First-principles data

Calculations on monoclinic OsNi$_{2}$Re$_{2}$W (space group P2$_{1}$/m, No. 11) with DFT-r2SCAN yield a compression modulus of 333 GPa.
With DFT-r2SCAN, we obtain for zinc-blende cadmium selenide a compression modulus of 52 GPa. In experiments on CdSe (P63mc), the bulk modulus is 55 GPa.
Calculations on YTiGe (space group P4/nmm) with DFT-r2SCAN yield a compression modulus of 92 GPa.
With DFT-r2SCAN, we obtain for tetragonal PtNi$_{2}$Ge (space group I4/mcm, No. 140) a compression modulus of 209 GPa.